{"compound": "bismuth orthoborate (BiBO3)", "space_group": "P2_1/c", "method": "DD-RSH-CAM with spin-orbit coupling", "calculated E_g [eV]": 5.01}
{"compound": "MgSnGeO4", "space_group": "Pnma", "system": "no spin", "method": "r²SCAN+rVV10", "calculated E_g [eV]": 3.31}
{"compound": "praseodymium niobate (PrNbO4)", "space_group": "C2/c", "method": "hybrid DFT (HSE06)", "remark": "4f levels left out", "calculated E_g [eV]": 5.31}
{"compound": "Ni9Al8Si8", "space_group": "F-43m", "method": "DFT (r2SCAN)", "calculated E_g [eV]": 0.00}